Computed values

At the HSE06 level, interstitial O near the interface of amorphous HfO2 on amorphous SiO2 (6.0 Å into the amorphous HfO2 from interface 1, bonded to 2 O at charge +2, bonded to 3 Hf at charge -2, Fermi level at the VBM of amorphous HfO2, against O2 molecules) (remark: one site in one model; not checked against measurements) shows a formation energy, charge state +2 of -1.85 eV, a formation energy, charge state +1 of -0.50 eV and a formation energy, charge state 0 of 0.92 eV.
According to optB86b-vdW on r2SCAN geometries, Pt on the Al site in cubic IrAl (space group Pm-3m) (remark: not checked against measurements; may not be converged with the cell's size) has a dissolution energy of Pt with elemental bulk Pt and Al as reference states of 2.43 eV.
According to PBEsol on HSE06 geometries, the In-Be pair (In_Ga–Be_Ga) in GaN (charge 0, spin 1/2, about C1 symmetry, nucleus: Ga with 4 N at 1.93 to 1.95 Å, 1.94 Å from the atom with the most spin) (remark: the isotropic part lacks core polarization) has an A_iso(⁶⁹Ga) of -71.6 MHz and a b(⁶⁹Ga) (axial hf term, A∥ = a + 2b) of -1.38 MHz.
At the r2SCAN with semicore states level, an O atom (bonded to 3 Ga at 1.83 to 2.04 Å) (the higher in coupling of 2 such) in amorphous In-Ga oxide (In:Ga = 1:5) (defect-free, quenched sample 3) (remark: such values missed their lab check; a learned potential made the glass) shows a NQCC C_Q for ¹⁷O of 6.03 MHz.
At the r²SCAN level, Ar_i migration in orthorhombic IrSi (space group Pnma) (on the way Ar takes a site of Si and pushes that atom out, at the highest saddle for diffusion in three dimensions, Ar next to 5 Ir and 4 Si, host Si/Ir displaced off the lattice sites) (remark: rough, from a coarse k-mesh) shows an Ω_rel of 29.1 Å³.
At the optB88-vdW//rev-vdW-DF2 level, SiH3Cl* dissociation into SiH3* and Cl* on Si-terminated TaSi2(10-12) with 7.9 preadsorbed Br atoms per nm² (1.53 nm² surface supercell) (remark: the same calculation in rev-vdW-DF2 missed its lab check on clean surfaces' barriers; the surface itself rearranges; an adsorbed state may be short-lived; the layer has a lower arrangement that the search missed; the layer rearranges into a higher form than its reference, and a lower one may exist; may include a further rebuilding of the surface) shows a forward barrier Ea,fwd, referenced to the adsorbed reactant of 2.11 eV.
At the r2SCAN+rVV10 level, Pca2₁ Hf0.5Zr0.5O2 ((011) film, biaxial strain ε = +3%, one quasi-random cation arrangement in a Hf16Zr16O64 cell) shows a mean polar displacement of the anions from their fluorite sites of 0.251 angstrom.
According to harmonic transition-state theory on r2SCAN+rVV10//rev-vdW-DF2, the reaction SiH3Cl* → SiH2Cl* + H* on Si-terminated Mo3Si(110) precovered with 7.4 Br per nm² (1.35 nm² cell) (remark: the same calculation in rev-vdW-DF2 missed its lab check on clean surfaces' barriers; the layer rearranges into a higher form than its reference, and a lower one may exist) has a decadic logarithm of the forward rate coefficient in s⁻¹ at 200 °C of 2.3, a decadic logarithm of the forward rate coefficient in s⁻¹ at 300 °C of 3.8, a decadic logarithm of the forward rate coefficient in s⁻¹ at 400 °C of 4.9, a log10 kb (s⁻¹ per site, unit coverages) at 300 °C of 8.7 and a log10 of the reactive sticking coefficient at 300 °C, neglecting site blocking by the layer of -8.9.
According to optB88-vdW//rev-vdW-DF2, the reaction Sc(Me-amd)2* → Sc(CH3NC(CH3)NCH2)(Me-amd)* + H* on Sc/Si-terminated ScSi(010) (axes c < a < b) (Me-amd: N,N'-dimethylacetamidinate) (remark: this method puts whole depositions too far uphill) has a reaction energy at infinite separation of the adsorbed species of -0.01 eV.
At the r²SCAN level, a Ga atom (bonded to 5 O; 2.76 Å from the defect) at interstitial H (charge -1; as a hydroxyl; nearest metals Ga at 2.4 Å, Ga at 2.5 Å, Ga at 2.8 Å, Ga at 3.0 Å and Ga at 3.0 Å) in a-Ga2O3 (remark: such values missed their lab check; a learned potential made the glass; metals trap two of the electrons; includes a lasting rearrangement of the glass) shows a quadrupole interaction constant C_Q of the ⁷¹Ga nucleus of -6.8 MHz and a quadrupolar asymmetry of 0.71.
At the r2SCAN on r2SCAN+rVV10 geometries level, a surface O atom (bonded to H and 2 Al, and to Hf of the adsorbate; donating an H bond to O; 1.4 Å below the adsorbate-free surface's top heavy atom) beside intact adsorbed Hf(OEt)4 on amorphous Al2O3 surface at a coverage of 7.2 OH per nm² (surface coverage 0.45 nm⁻²) (remark: one small patch, and a learned potential made the glass; the surface is metastable, as it has a lower form; a bond of the surface opens) shows a Bader effective charge of oxygen in the ground state of -1.52 e and a final-state Bader charge of O, including the core-hole charge of -0.92 e.
According to rev-vdW-DF2//r2SCAN+rVV10, CoCp2 adsorbed on chlorinated monoclinic HfO2(-111), with 2.3 terminal Cl and 6.9 bridging Cl per nm² (molecular adsorption, coverage 0.76 nm⁻²) (remark: not checked against measurements; the gap nearly closes, so it's sensitive to the cell and method) has an E_slab+ads − E_slab − E_ads,free of -0.80 eV.
At the r2SCAN+rVV10//rev-vdW-DF2 level, NH2 adsorbed on ethylbenzene-precovered Ru(10-15) (1.8 PhEt/nm²) (1.69 nm² cell, PhEt: ethylbenzene) (remark: the same calculation in rev-vdW-DF2 missed its lab check on clean surfaces; the clean surface's cell may differ in width) shows a change in E_ads with respect to the pristine surface (positive = less strongly bound) of 0.22 eV.
According to HSE06, the F-Zr pair (F_i–Zr_In) in c-In2O3 (charge +1, spin 1/2, on the In site with 6 O at a mean 2.19 Å, about C1 symmetry, nucleus: In with 6 O at 2.09 to 2.23 Å, 2.13 Å from the atom with the most spin) (remark: a lower, rearranged state exists; the isotropic part lacks core polarization) has a Fermi contact hyperfine parameter a of ¹¹⁵In of -95.7 MHz and an axial component of the ¹¹⁵In hyperfine tensor, (A∥ − a_iso)/2 of -2.15 MHz.
According to LAK on r2SCAN geometries, an O atom (bonded to 2 In and 2 Zn; to 2 In and 1 Zn without the defect; 2.81 Å from the defect) at interstitial H (charge -1; as H on metal; nearest metals In at 1.9 Å, In at 2.0 Å, Zn at 2.8 Å, In at 2.9 Å and Zn at 3.1 Å) in amorphous indium-zinc oxide (1:2 In:Zn) (remark: such values missed their lab check; a learned potential made the glass; usually not the lowest form at this charge) has a NQCC C_Q for ¹⁷O of -1.05 MHz.
At the ωB97M-V//ωB97X-D3(BJ) level, the gas-phase ion-pair formation e⁻ + Si(OMe)3(Me-amd) → Si(OMe)3⁺ + Me-amd⁻ + e⁻ (Me-amd: N,N'-dimethylacetamidinato) (remark: not checked against measurements) shows a 0 K thermochemical limit for the reaction of 8.78 eV.
According to HSE06 on r2SCAN geometries, a Zn atom (bonded to 4 O; 3.65 Å from the defect) at an O vacancy (charge +2; the missing O was bonded to 1 In, 1 Ga and 2 Zn; nearest metals Zn at 2.2 Å, Ga at 2.3 Å, Zn at 2.4 Å, In at 2.6 Å and Zn at 3.4 Å) in amorphous indium gallium zinc oxide with an atomic ratio of In:Ga:Zn = 2:1:3 (remark: such values missed their lab check; a learned potential made the glass) has a ⁶⁷Zn quadrupole coupling constant (C_Q) of 35.4 MHz.
According to RPBE-D3//r2SCAN+rVV10, CO/Si(111)-(2×2) adatom/rest-atom reconstruction (bare) (coverage 0.65 per nm², reacted: its C on 2 Si, inserted into a surface bond, and in the surface 1 Si-Si bond opened) (remark: the same calculation in r2SCAN+rVV10 missed its lab check; other products may be lower) has a reactive adsorption energy from the gas (negative if exothermic) of -0.51 eV.
At the RPBE//r2SCAN+rVV10 level, the H-covered 4H-SiC(000-1) face (H:C = 1:1 in the top layer) after 6.1 H per nm² are replaced by F (surface unit cell of 0.98 nm²) (remark: a rebuilt layer, which a real surface needn't reach; on the hexagonally stacked one of this polytype's two terraces; r2SCAN+rVV10 missed its lab check on level shifts) shows a vacuum-level shift ΔE_vac from the unmodified surface, with the slab-interior potential as reference of 2.21 eV.
According to HSE06, an H-decorated regular Ge-Ge bond near the Ge(001)/nitrided GeO2 interface (1.1 Å from interface 2 on the Ge side) (remark: one site in one model; the passivant doesn't stay bonded at the defect; the defect moves or rebonds away from this site; its depth differs with its charge; this method missed its lab check) has a (+1/-1) charge transition level above the Ge VBM of 0.48 eV.
At the LDA on r2SCAN+rVV10 geometries level, the W/o-HfO2/W stack in short circuit ((001)-oriented Pca2_1 film, (110)-oriented metal) (8 cation planes thick, bcc W strained to fit the film, abrupt single-domain model, polarization counted from cubic fluorite, with 1/2 O added and 1/2 H added for each outermost cation at its top interface, polarized away from the top interface) (remark: not checked against measurements) shows an out-of-plane internal field E_int in the film (positive if parallel to the polarization) of 1.7 MV/cm.
According to r²SCAN, a Zn atom (bonded to 3 O; 3.72 Å from the defect) at an O vacancy (charge +2; the missing O was bonded to 1 Ga and 2 Zn; nearest metals Ga at 2.3 Å, Zn at 2.4 Å, Zn at 2.9 Å, Ga at 2.9 Å and Ga at 3.1 Å) in amorphous gallium-zinc oxide (1:1 Ga:Zn) (remark: not checked against measurements; a learned potential made the glass; without the cell's charged background, about 0.2 eV higher per unit of positive charge; with the core hole its sign may differ) has an initial-state zinc 1s core-electron binding energy minus its mean value in the film without defects of 0.84 eV and an initial-state contribution to the Zn 1s binding energy shift, referenced to the same atom with no defect present of 0.21 eV.
According to r²SCAN, chlorine substituting for oxygen in amorphous InGaZnO4 (original O-site coordination: 1 Ga + 2 Zn at 1.83, 1.93 and 1.96 Å, respectively) (remark: a learned potential made the glass; not checked against measurements; one site in one model; includes a lasting rearrangement of the glass) has a reaction energy ΔE for V_O (charge 0) + ½Cl2 → filled site (charge +1) with EF at the conduction band minimum (negative if favourable) of -3.62 eV and a reaction energy ΔE for V_O (charge +2) + ½Cl2 → filled site (charge +1) with EF at the conduction band minimum (negative if favourable) of -2.66 eV.
At the HSE06 on r2SCAN geometries level, an O atom (bonded to 4 Zn; 3.36 Å from the defect) at an O vacancy holding two H (charge 0; as two H on metals; the missing O was bonded to 2 In and 2 Zn; nearest metals Zn at 2.1 Å, Zn at 2.1 Å, In at 2.2 Å, In at 2.8 Å and Zn at 3.2 Å) in amorphous indium-zinc oxide (1:5 In:Zn) (remark: such values missed their lab check; a learned potential made the glass) shows a NQCC C_Q for ¹⁷O of -2.85 MHz.
According to r2SCAN with semicore states, a Zn atom (bonded to 4 O at 1.89 to 2.10 Å) in amorphous indium gallium zinc oxide with an atomic ratio of In:Ga:Zn = 3:1:1 (pristine, quenched model 5) (remark: such values missed their lab check; a learned potential made the glass; the sign means little, as η is near 1) has a ⁶⁷Zn quadrupole coupling constant (C_Q) of 32.5 MHz.
At the RPBE//PBE0-D3(BJ) level, the gas-phase reaction Zn(C2H5)2 → ZnH(C2H5) + C2H4 (remark: the same calculation in ωB97M-V missed its lab check on main-group barriers) shows an enthalpy of activation at 298 K for a single step of 180.0 kJ mol⁻¹.
According to harmonic transition-state theory on r2SCAN+rVV10//rev-vdW-DF2, the surface reaction Co(CH2CHCH2)(CO)3_ads → Co(CO)3_ads + CH2CHCH2_ads at the Co/Si-terminated (110) surface of CoSi2 (remark: the same calculation in rev-vdW-DF2 missed its lab check on barriers; the path may rise further; only an estimate, as no saddle converged; further bonds break past the saddle) has a log10 kb (s⁻¹ per site, unit coverages) at 300 °C of -14.1 and a log10 of the reactive sticking coefficient at 300 °C of -0.9.
At the r2SCAN with semicore states level, an In atom (bonded to 6 O at 2.06 to 2.43 Å) in amorphous indium-gallium oxide (1:2 In:Ga) (pristine, quenched model 4) (remark: such values missed their lab check, which had only other elements; a learned potential made the glass) shows a C_Q (e²qQ/h) of ¹¹⁵In of 335 MHz.
According to HISS, oxygen interstitial close to the amorphous HfO2/amorphous InGa3Zn2O8 interface (z = 0.7 Å into a-HfO2 (z = 0 at interface 1), nearest bonded atoms 1 O at q = +2, 2 Hf and 2 Zn at q = -2) (remark: one site in one model; shallow levels aren't counted; includes a wider rearrangement of the stack) has an equilibrium trap charge state with EF at Ev of a-InGa3Zn2O8 of 2 e and a stable defect charge for the Fermi level at the bottom of the conduction band of amorphous InGa3Zn2O8 of -2 e.
At the r²SCAN level, an O atom (neighbours Ga at 1.89 Å (which has 3 O), Zn at 1.99 Å (4 O), Zn at 2.03 Å (5 O), Zn at 2.22 Å (4 O); 3.15 Å from the defect) at an O vacancy (charge +1; the missing O was bonded to 2 Ga and 1 Zn; nearest metals Zn at 1.4 Å, Ga at 2.1 Å, Ga at 2.5 Å, Ga at 2.7 Å and Ga at 3.3 Å) in amorphous Ga-Zn oxide (Ga:Zn = 1:2) (remark: a learned potential made the glass; this form is never the stable one in HSE06) shows a site-projected s spin magnetisation (PAW sphere) of 0.006 electrons and a p spin population ρp inside the atom's PAW sphere of 0.074 electrons.
At the r2SCAN on r2SCAN+rVV10 geometries level, a surface W atom (bonded to 10 W, and to O and Si of the adsorbate; 0.1 Å above the adsorbate-free surface's top heavy atom) beside intact adsorbed Si(OEt)4 on clean W(110) (surface coverage 0.88 nm⁻²) (remark: partly dissociated, with a bond stretched by over 18%; at best metastable, as a reacted form is lower) shows a Bader effective charge of tungsten in the ground state of 0.14 e and a final-state Bader charge of W, including the core-hole charge of -0.46 e.
According to LDA, polar orthorhombic ZrO2 (space group Pca2_1) with 12.5% of the cations replaced by La and 6.25% by Mo (zero stress, single Zr26La4Mo2O64 SQS, single domain, axis 1 ∥ long axis, axis 3 ∥ P (fluorite reference)) (remark: not checked against measurements; uncertain, as one strain is very soft) has a piezoelectric coefficient d33 of -8.6 pm/V, a piezoelectric coefficient d31 of 1.3 pm/V, a piezoelectric coefficient d32 of 2.5 pm/V, a piezoelectric coefficient d15 of 2.2 pm/V and a piezoelectric coefficient d24 of 23.1 pm/V.